Compound	System	Functional	Remark	Result
Me-amd* + CH3OH* → HMe-amd* + CH3O* on the Ni(111) surface	HMe-amd: N,N'-dimethylacetamidine, Me-amd: N,N'-dimethylacetamidinate	rev-vdW-DF2	not checked against measurements	energy change of the surface reaction, each species adsorbed on its own -0.31 eV
WSi2(112) surface reaction cyclo[CH2CH2CH2CH2CH2CH2]* → cyclo[CH2CH2CH2CH2CH2CH]* + H* (tetragonal crystal structure, silicon termination)	-	RPBE//rev-vdW-DF2	not checked against measurements	energy change of the surface reaction, each species adsorbed on its own -0.61 eV
fluorinated silicate glass (SiOF) containing 7 at.% F (Si36F8O68 cell)	reaction Si-F + NH3 → Si-NH2 + HF of one molecule with one Si-F bond, one representative site, reacting bond 1.58 Å, attacked Si coordinated by F (1.58 Å) and 3 O (1.60, 1.62, 1.62 Å), leaving F by 1 Si	r2SCAN+rVV10	this method missed its lab check on reaction energies; the glass is a bond-switching model	overall reaction energy from the separated molecule and glass to the reacted glass and gaseous by-product (negative if exothermic) 0.80 eV
bare C54-TiSi2(001)	reaction Ru(chd)(CO)3 → C9H7O3Ru* + H* (by C-H scission; Ru(chd)(CO)3 = tricarbonyl(1,3-cyclohexadiene)ruthenium), 1.57 nm² cell	r2SCAN+rVV10	not checked against measurements; the product is barely a minimum; the slab has a lower form	energy change of reaction from isolated reactants to adsorbed products -2.28 eV
the reaction CH2CNC* → CH2C* + CN* on Rh(111)	-	optB88-vdW//rev-vdW-DF2	not checked against measurements	energy change of the surface reaction, each species adsorbed on its own -0.47 eV
amorphous SiO2 with 4.1×10¹⁴ OH/cm²	reaction O-SiH2(NEt2)* → O-SiH2(NHEt)* + CH2=CH2 (alkene elimination; following O-H* + SiH2(NEt2)2 → O-SiH2(NEt2)* + HNEt2; the grafted Si is bonded to one O of the surface), surface supercell of 1.45 nm²	ωB97M-V//r2SCAN+rVV10	not checked against measurements; one patch of a glass that a learned potential made	overall reaction energy, products separated 1.01 eV; overall reaction energy to separated products, best site found 0.91 eV; ΔEr to the adsorbed product state, prior to desorption 0.84 eV; desorption energy of the volatile product 0.17 eV
organosilicate glass (SiCOH) with CH3/Si = 2/3 (Si27C18O45H54 model)	reaction Si-CH3 + HBr → Si-Br + CH4 of one molecule with one Si-CH3 bond, one site picked for a low-lying TS, d(Si–C) = 1.83 Å, attacked Si bound to 3 O + 1 C, leaving C to 3 H + 1 Si, ∠Si–C–X = 110°, 110°, 113°	r2SCAN on r2SCAN+rVV10 geometries	the same calculation in r2SCAN+rVV10 missed its lab check on reaction energies; the glass is a bond-switching model	overall reaction energy from the separated molecule and glass to the reacted glass and gaseous by-product (negative if exothermic) -0.93 eV
dissociation of adsorbed CH2CHCC into adsorbed CHCHCC and H on Mo(110)	-	optB88-vdW//rev-vdW-DF2	not checked against measurements	energy change of the surface reaction, each species adsorbed on its own -0.32 eV
bond-breaking step that turns adsorbed SiH3 into adsorbed SiH2 plus hydrogen adatom on Ni/Si-terminated NiSi(111)	-	r2SCAN+rVV10//rev-vdW-DF2	not checked against measurements	energy change of the surface reaction, each species adsorbed on its own -0.56 eV
reaction AlH(dmap)* → AlH* + dmap* on Al-terminated θ-CuAl2(001)	dmap: 1-dimethylamino-2-propoxide	rev-vdW-DF2	this method puts whole depositions too far uphill	energy change of the surface reaction, each species adsorbed on its own 0.13 eV
SiH2OH* dissociation into SiH2* and OH* on W(110)	-	r2SCAN+rVV10//rev-vdW-DF2	not checked against measurements	energy change of the surface reaction, each species adsorbed on its own -0.24 eV
Si(100)-(2×1):H with one H on each dimer atom	etch step (*Si)2SiCl2 → the surface without it + SiCl2(g) (SiCl2 leaving; once the site has reacted with 1 HCl), cell area 1.18 nm²	HSE06-D3(BJ)//r2SCAN+rVV10	r2SCAN+rVV10 missed its lab check on desorption	ΔE_rxn including desorption of the products 3.75 eV; energy to desorb the gaseous product 0.60 eV
fluorinated w-ZnO(10-10) (11.9 F/nm²)	ligand transfer F* + Sn(acac)2 → acac* + SnF(acac), which hands acac to a top Zn atom (originally bonded to 4 F and 1 O), cell area 1.34 nm²	ωB97M-V//r2SCAN+rVV10	not checked against measurements; the product has a lower form; the surface is metastable, as it has a lower form	reaction energy from the separated reactants to the separated products -0.45 eV; energy to desorb the gaseous product 1.97 eV
non-crystalline Si2N2O	reaction Si-O + HCl → Si-Cl + H-O of one molecule with one Si-O bond, attack at the Si of one SiO2N2 unit, 1.63 Å bond taken as typical, leaving O shared by 2 Si with a bridging angle of 135°	r2SCAN+rVV10	this method missed its lab check on reaction energies; a learned potential made the glass; the molecule splits at another bond first	reaction energy ΔE referenced to the isolated molecule and the bare glass, negative if favorable 1.48 eV
the reaction Ni(iPr-dad)2* → Ni(iPr-dad)* + iPr-dad* on Si-terminated NiSi2(111)	iPr-dad: 1,4-diisopropyl-1,4-diazabutadiene	rev-vdW-DF2	this method puts whole depositions too far uphill	energy change of the surface reaction, each species adsorbed on its own -3.21 eV
the reaction HF* → F* + H* on Al-terminated γ-TiAl(110)	-	r2SCAN+rVV10//rev-vdW-DF2	not checked against measurements; the slab's lower magnetic state isn't used	energy change of the surface reaction, each species adsorbed on its own -1.86 eV
dissociation of adsorbed CHNCH into adsorbed CHNC and H on Ir(111)	-	RPBE//rev-vdW-DF2	not checked against measurements	energy change of the surface reaction, each species adsorbed on its own 0.07 eV
amorphous HfO2 with 6.7 OH per 100 Å² of surface	reaction O-H* + Hf(MeCp)2Me(OMe) → O-Hf(MeCp)2Me* + MeOH (Hf(MeCp)2Me(OMe) = methoxo(methyl)bis(methylcyclopentadienyl)hafnium) at a full inhibitor layer of acetic acid (bound by AcOH + OH* → C2H3O2* + H2O; 6.7 per nm²), less one molecule per cell,, supercell area of 1.19 nm²	HSE06-D3(BJ)//r2SCAN+rVV10	not checked against measurements; a surface atom is drawn up, over an unknown barrier; one patch of a glass that a learned potential made	energy change of reaction from isolated reactants to adsorbed products 0.28 eV
the reaction Ni(Me-amd)2* → Ni(Me-amd)* + Me-amd* on Al/Ni-terminated NiAl(110)	Me-amd: N,N'-dimethylacetamidinate	rev-vdW-DF2	this method puts whole depositions too far uphill	energy change of the surface reaction, each species adsorbed on its own -0.01 eV
the reaction Al(CH3CH(CH2)CH3)2(Me-amd)* → Al(CH3CH(CH2)CH3)2* + Me-amd* on Al/Ir-terminated IrAl(110)	Me-amd: N,N'-dimethylacetamidinate	rev-vdW-DF2	this method puts whole depositions too far uphill	energy change of the surface reaction, each species adsorbed on its own -0.19 eV
CH2CH(ads) → CH2(ads) + CH(ads) on mixed-terminated (Al/Co) CoAl(110)	-	r2SCAN+rVV10//rev-vdW-DF2	not checked against measurements; the slab's lower magnetic state isn't used	energy change of the surface reaction, each species adsorbed on its own 0.03 eV
the reaction Mo(HF)NF2* → MoNF2* + HF* on Mo/N-terminated β-Mo2N(001)	-	RPBE//rev-vdW-DF2	this method puts whole depositions too far uphill	energy change of the surface reaction, each species adsorbed on its own 0.14 eV
amorphous Al2O3 with 7.2 OH per 100 Å² of surface	reaction O-H* + SiH2Cl2 → O-SiH2Cl* + HCl, supercell area of 1.11 nm²	rev-vdW-DF2//r2SCAN+rVV10	not checked against measurements; one patch of a glass that a learned potential made; other bonds change too; the slab has a lower form	energy change of reaction from isolated reactants to adsorbed products -1.09 eV; reaction energy from the separated reactants to the separated products -0.67 eV; ΔE_des (gaseous product) 0.43 eV
the reaction CH2CHC* → CHCHC* + H* on Si-terminated TiSi(210) (axes b < c < a)	-	optB88-vdW//rev-vdW-DF2	not checked against measurements	energy change of the surface reaction, each species adsorbed on its own 0.19 eV
bond-breaking step that turns adsorbed CH3CCHC(CH3)O into adsorbed CH3CCHCCH3 plus oxygen adatom on Al/Rh-terminated RhAl(110)	-	optB88-vdW//rev-vdW-DF2	not checked against measurements	energy change of the surface reaction, each species adsorbed on its own -0.43 eV
loss of a C atom from CH2C(C)C* to the Ru(0001) surface, leaving CH2CC* + C*	-	RPBE//rev-vdW-DF2	not checked against measurements	energy change of the surface reaction, each species adsorbed on its own -0.70 eV
SiHCH3* ⟶ CH3* + SiH* dissociation on the mixed Ru/Si-terminated (110) facet of RuSi (CsCl type)	-	RPBE//rev-vdW-DF2	not checked against measurements	energy change of the surface reaction, each species adsorbed on its own 0.98 eV
amorphous Si3N4 with surface densities of 4.3 NH2 and 4.3 NH per nm²	reaction [C5H9O2]* + MoO2Cl2 → Cl* + [C5H9O2]MoO2Cl at a full inhibitor layer of pivalic acid (bound by tBuCOOH + NH2* → C5H9O2* + NH3; 3.4 per nm²), less one molecule per cell,, supercell area of 1.16 nm²	optB88-vdW//r2SCAN+rVV10	not checked against measurements; its edge-sharing tetrahedra may be unusually reactive; one patch of a glass that a learned potential made; the slab has a lower form	energy change of reaction from isolated reactants to adsorbed products -0.33 eV; reaction energy from the separated reactants to the separated products 0.47 eV
the reaction CH3NH* → CH2NH* + H* on Cu(111)	-	RPBE//rev-vdW-DF2	not checked against measurements	energy change of the surface reaction, each species adsorbed on its own 0.36 eV
the reaction CH3CHCH2* → CH3CHCH* + H* on Si-terminated Mo3Si(110)	-	RPBE//rev-vdW-DF2	not checked against measurements	energy change of the surface reaction, each species adsorbed on its own 0.18 eV
reaction Hf(HN(CH3)2)(N(CH3)2)N* → Hf(N(CH3)2)N* + HN(CH3)2* on Hf/N-terminated HfN(100)	-	rev-vdW-DF2	this method puts whole depositions too far uphill; the program warned about an electronic state	energy change of the surface reaction, each species adsorbed on its own 0.25 eV
bond-breaking step that turns adsorbed Co(CH2CHCH2)(CO)3 into adsorbed Co(CH2CHCH)(CO)3 plus hydrogen adatom on Co/Si-terminated CoSi(100)	-	RPBE//rev-vdW-DF2	this method puts whole depositions too far uphill	energy change of the surface reaction, each species adsorbed on its own -0.19 eV